Task: estimate the r2SCAN-D4/SMD//B3LYP-D4 with 12 explicit outer waters result for the aqueous equilibrium [Mn(HSO4)(H2O)5]⁺ ⇌ [Mn(SO4)(H2O)5] + H⁺ (ligand, in any protonation state: sulfate) (remark: the same calculation in ωB97M-V/SMD missed its lab check; the method's mean absolute error on like measurements is 2.6 log units).
Answer: ionisation constant pKa at 25 °C -0.7

Q: What does ωB97M-V/SMD//B3LYP-D4 with no outer waters and a literature proton hydration energy give for the conversion of aqueous [Hg(C<sub>6</sub>H<sub>5</sub>N<sub>3</sub>)(H<sub>2</sub>O)<sub>5</sub>]²⁺ to [Hg(C<sub>6</sub>H<sub>5</sub>N<sub>3</sub>)(OH)(H<sub>2</sub>O)<sub>2</sub>]⁺ and H⁺ accompanied by loss of 2 H<sub>2</sub>O molecules (ligand, in any protonation state: benzotriazole) (remark: this method missed its lab check; the method's mean absolute error on like measurements is 4.1 log units)?
A: The ionisation constant pKa at 25 °C is -3.4 and the standard Gibbs free energy of reaction at 25 °C is -19.6 kJ/mol.

Q: What does r2SCAN-D4/SMD//B3LYP-D4 with no outer waters and a literature proton hydration energy give for the loss of H⁺ and H<sub>2</sub>O from aqueous [Pb(C<sub>6</sub>H<sub>5</sub>O<sub>7</sub>)(H<sub>2</sub>O)<sub>2</sub>]⁻ to give [Pb(C<sub>6</sub>H<sub>4</sub>O<sub>7</sub>)(H<sub>2</sub>O)]²⁻ (ligand, in any protonation state: citrate) (remark: the same calculation in ωB97M-V/SMD missed its lab check; the method's mean absolute error on like measurements is 4.0 log units)?
A: The ionisation constant pKa at 25 °C is 11.0.

Q: What does r2SCAN-D4/SMD//B3LYP-D4 with no outer waters and a literature proton hydration energy give for the solution-phase equilibrium [Zr(C<sub>4</sub>H<sub>4</sub>O<sub>6</sub>)(H<sub>2</sub>O)<sub>6</sub>]²⁺ ⇌ [Zr(C<sub>4</sub>H<sub>4</sub>O<sub>6</sub>)(OH)(H<sub>2</sub>O)<sub>4</sub>]⁺ + H⁺ + H<sub>2</sub>O (solvent: water) (ligand, in any protonation state: L-tartrate) (remark: the same calculation in ωB97M-V/SMD missed its lab check; the method's mean absolute error on like measurements is 4.0 log units)?
A: The ionisation constant pKa at 25 °C is -1.1.

Q: What does ωB97M-V/C-PCM//B3LYP-D4 with no outer waters and a literature proton hydration energy give for the dissociation of [Fe(C<sub>4</sub>H<sub>5</sub>O<sub>6</sub>)(H<sub>2</sub>O)<sub>4</sub>]⁺ into [Fe(C<sub>4</sub>H<sub>4</sub>O<sub>6</sub>)(H<sub>2</sub>O)<sub>3</sub>], H<sub>2</sub>O and H⁺ in water (ligand, in any protonation state: L-tartrate) (remark: the same calculation in ωB97M-V/SMD missed its lab check)?
A: The ionisation constant pKa at 25 °C is -1.6.

Task: estimate the ωB97M-V/SMD//B3LYP-D4 with no outer waters and a literature proton hydration energy result for the aqueous equilibrium [La(H3SiO4)(H2O)7]²⁺ ⇌ [La(H3SiO4)(OH)(H2O)6]⁺ + H⁺ (ligand, in any protonation state: silicate) (remark: this method missed its lab check; the method's mean absolute error on like measurements is 4.1 log units).
Answer: ionisation constant pKa at 25 °C 9.7 and standard Gibbs free energy of reaction at 25 °C 55.6 kJ/mol

Task: estimate the PBE0-D3(BJ)/SMD//B3LYP-D4 with no outer waters and a literature proton hydration energy result for the dissociation of [Ce(NO<sub>3</sub>)(H<sub>2</sub>O)<sub>8</sub>]³⁺ in water into [Ce(NO<sub>3</sub>)(OH)(H<sub>2</sub>O)<sub>6</sub>]²⁺, H<sub>2</sub>O and H⁺ (ligand, in any protonation state: nitrate) (remark: the same calculation in ωB97M-V/SMD missed its lab check; the method's mean absolute error on like measurements is 4.1 log units).
Answer: ionisation constant pKa at 25 °C -11.5

Task: estimate the ωB97M-V/SMD//B3LYP-D4 with no outer waters and a literature proton hydration energy result for the dissociation of [Ba(HO<sub>2</sub>)(H<sub>2</sub>O)<sub>8</sub>]⁺ into [Ba(HO<sub>2</sub>)(OH)(H<sub>2</sub>O)<sub>6</sub>], H<sub>2</sub>O and H⁺ in water (ligand, in any protonation state: peroxide) (remark: this method missed its lab check; the method's mean absolute error on like measurements is 4.1 log units).
Answer: ionisation constant pKa at 25 °C 16.4 and standard Gibbs free energy of reaction at 25 °C 93.9 kJ/mol

Task: estimate the ωB97M-V/C-PCM//B3LYP-D4 with no outer waters and a literature proton hydration energy result for the aqueous equilibrium [Ca(NH2OH)(H2O)7]²⁺ ⇌ [Ca(NH2OH)(OH)(H2O)6]⁺ + H⁺ (ligand, in any protonation state: hydroxylamine) (remark: the same calculation in ωB97M-V/SMD missed its lab check).
Answer: ionisation constant pKa at 25 °C 9.3

Task: estimate the DLPNO-CCSD(T)/CBS//B3LYP-D4 plus ωB97M-V/SMD solvation with no outer waters and a literature proton hydration energy result for the solution-phase equilibrium [Y(NO<sub>3</sub>)(H<sub>2</sub>O)<sub>7</sub>]²⁺ ⇌ [Y(NO<sub>3</sub>)(OH)(H<sub>2</sub>O)<sub>5</sub>]⁺ + H⁺ + H<sub>2</sub>O (solvent: water) (ligand, in any protonation state: nitrate) (remark: the same calculation in ωB97M-V/SMD missed its lab check; the method's mean absolute error on like measurements is 4.4 log units).
Answer: ionisation constant pKa at 25 °C 6.4

Q: What does r2SCAN-D4/SMD//B3LYP-D4 with no outer waters and a literature proton hydration energy give for the aqueous equilibrium [Pt(CH3N5)(OH)(H2O)2]⁺ ⇌ [Pt(CH2N5)(OH)(H2O)2] + H⁺ (ligand, in any protonation state: 5-aminotetrazolate) (remark: the same calculation in ωB97M-V/SMD missed its lab check; the method's mean absolute error on like measurements is 4.0 log units)?
A: The ionisation constant pKa at 25 °C is 3.5.

Q: What does r2SCAN-D4/SMD//B3LYP-D4 with 12 explicit outer waters give for the loss of H⁺ and H<sub>2</sub>O from the neutral complex [Sn(C<sub>3</sub>H<sub>2</sub>O<sub>4</sub>)(H<sub>2</sub>O)<sub>2</sub>] to form [Sn(C<sub>3</sub>H<sub>2</sub>O<sub>4</sub>)(OH)]⁻ in water (ligand, in any protonation state: malonate) (remark: the same calculation in ωB97M-V/SMD missed its lab check; the method's mean absolute error on like measurements is 2.6 log units)?
A: The ionisation constant pKa at 25 °C is 4.9.